Calculated properties

Formula & Symmetry & Method & Remark & Magnetic moment per atom [Bohr magnetons per atom] \\
\hline
Ga5Cr3O12 & I213 & r2SCAN+U & - & 0.45 \\
WH$_{2}$ & P6$_{3}$mc, #186 & DFT (r2SCAN) & - & 0.00 \\
NaBrCl$_{4}$ & P4/mbm, #127 & DFT (r2SCAN) & - & 0.00 \\
Sc$_{2}$Se$_{3}$ & C2/m, #12 & HSE06+D3 & - & 0.00 \\
Hg$_{2}$YLu & Fm-3m, #225 & DFT-PBE & - & 0.00 \\
Ag2BaSnSe4 & I222 & r2SCAN+rVV10 & - & 0.00 \\
NaTe$_{2}$O$_{6}$ & C2/m, #12 & DFT (r2SCAN) & - & 0.00 \\
Mo$_{2}$MgN$_{3}$ & R-3m, #166 & DFT (r2SCAN) & - & 0.00 \\
Al$_{5}$CuMg$_{3}$ & P-3m1, #164 & DFT (r2SCAN) & - & 0.00 \\
NbTiNdO$_{6}$ & P2$_{1}$/c, #14 & DFT (r2SCAN) & 4f moments left out & 0.00 \\
Ti$_{2}$CTe$_{2}$ & P-3m1, #164 & r2SCAN+rVV10 & - & 0.00 \\
GaTiMn$_{2}$ & Fm-3m, #225 & DFT (r2SCAN) & - & 1.20 \\